{"compound": "C13H12AgN3S2", "space_group": "No. 2", "method": "r2SCAN+rVV10", "V/N [Å^3/atom]": 10.6}
{"compound": "CaTeO4", "space_group": "No. 13", "method": "DFT (r2SCAN)", "rate of change of the band gap with pressure [meV/GPa]": 38.5, "theoretical volumetric deformation potential of the energy gap [eV]": -4.07, "theoretical V(∂Eg^dir/∂V) [eV]": -4.07, "modulus of hydrostatic compression [GPa]": 106}
{"compound": "TiCoPt2", "space_group": "No. 139", "method": "DFT (r2SCAN)", "ΔEf [eV/atom]": -0.76}
{"compound": "Nb2Cr3Mn", "space_group": "No. 166", "method": "DFT (r2SCAN)", "first-neighbor distance r(Cr–Cr) [Å]": 2.43, "Cr–Mn nearest-neighbor distance [Å]": 2.50, "Nb–Mn nearest-neighbor distance [Å]": 2.85}